First-principles data

Calculations on MgMoN2 in R-3m (on the lattice of MgTiN2) with HSE06 yield a density of states within about 0.2 eV of the Fermi level of 0.238 states/eV per atom and a mean Fermi velocity of 4.915 10⁵ m/s.
Calculations on CoNiIn2 in P3m1 (on the lattice of AgNiIn2) with PBEsol yield a theoretical band gap of 0.00 eV.
With r2SCAN, we obtain for Ta2VO6 in P42/mnm (remark: not the ground state) a bulk modulus of 211 GPa.
With HSE06, we obtain for wolframite-type NiMoO₄ in P2/c (-0.8% uniaxial strain along [010]) a lattice constant a of 4.621 Å, a lattice constant b of 5.640 Å, a lattice constant c of 4.865 Å, a density of 5.726 g/cm³, a mean distance to the nearest neighbour of 1.850 Å and a shortest distance from Ni to its first shell of neighbours of 2.040 Å.
Calculations on tetragonal SnCl₂F in I4/mmm with evGW@r²SCAN yield a theoretical smallest direct gap of 4.986 eV.
Measurements on RbCoF3 (phase not stated) find an ordered moment of 3 μB (for Co, 4.2 K). Calculations on tetragonal RbCoF₃ in P4/mmm with LDA yield a density of states within about 0.4 eV of the Fermi level of 0.719 states/eV per atom and a largest spin moment on one atom of 2.560 μB.
With r2SCAN, we obtain for orthorhombic Ba₃HfTi₂O₉ in Amm2 (-2.25% biaxial strain in the (010) plane, other dimensions held) a theoretical band gap of 2.84 eV.
Calculations on paramontroseite VO2 in Pnma (-2.4% biaxial strain in the (010) plane) with PBEsol yield a density of states within about 0.4 eV of the Fermi level of 0.516 states/eV per atom, a spin polarisation near the Fermi level of 83.62 %, a largest spin moment on one atom of 0.762 μB, an energy relative to the unstrained cell of 6.552 meV/atom and a mean in-plane stress, positive in tension of -4.383 GPa.
In experiments on U3Si (I4/mcm), the band gap is 0 eV (metallic, no gap). With PBEsol, we obtain for U3Si in Pm-3m a theoretical band gap of 0.00 eV.
With HSE06, we obtain for cubic K₂TaRuO₆ in Fm3̄m (remark: not the ground state) a largest spin moment on one atom of 2.046 μB.
Calculations on rhombohedral CdInSbSe in R3m with HSE06 (remark: doubtful: it includes the strain energy of another functional's geometry) yield a formation energy of -0.46 eV per atom.
Calculations on rhombohedral KSmS₂ in R3̄m with MACE-MPA-0 (machine-learned potential) yield a bulk modulus of 37 GPa.
With RPA@r²SCAN, we obtain for PdNi2In in I-4m2 a formation energy of -0.24 eV per atom.
Calculations on trigonal MgCu₇S₅Se₃ in P3m1 (+1% biaxial strain in the (0001) plane) with PET-MAD-S 1.6 (machine-learned potential) yield a volume of 19.1 Å³ per atom.
Calculations on rhombohedral Sn₂Cd₃Se₃Te₂ in R3̄m with PET-MAD-S 1.6 (machine-learned potential) yield a bulk modulus of 53 GPa.
With MACE-MPA-0 (machine-learned potential), we obtain for tetragonal HfTa₄C₄P in I4/mmm (remark: without LO-TO splitting) a highest zone-center phonon frequency of 621 cm⁻¹.
Calculations on orthorhombic Ca₃Mn₂CoRu₃Sb₆ in F222 with MACE-MPA-0 (machine-learned potential) yield a bulk modulus of 77 GPa.
With r2SCAN, we obtain for Hg7In in Fm-3m a theoretical band gap of 0.00 eV.
With BEEF-vdW, we obtain for monoclinic In₅Ga₃P₈ in C2/m (remark: doubtful: it includes the strain energy of another functional's geometry) a formation energy of 0.06 eV per atom.
Calculations on Ru2PdNiSiGe3 in Cm with PBEsol yield a volume of 14.2 Å³ per atom.
With r2SCAN, we obtain for monoclinic TiSb₃P in Pm (+3% uniaxial strain along [010]) a density of states within about 0.2 eV of the Fermi level of 0.650 states/eV per atom, an energy relative to the unstrained cell of 3.551 meV/atom and a uniaxial stress, positive in tension of 0.361 GPa.
With r2SCAN, we obtain for monoclinic Ba₂N₆BrF in Pm (remark: doubtful) a hole mass (harmonic mean over directions) of 5.866 m_e.
With EV93, we obtain for orthorhombic ZnGeP₂ in Pmm2 a median energy of the optical transitions of 4.411 eV.
With r2SCAN, we obtain for monoclinic ZnInGeAs₃ in Cm (-1.5% biaxial strain in the (001) plane) a volume of 24.0 Å³ per atom.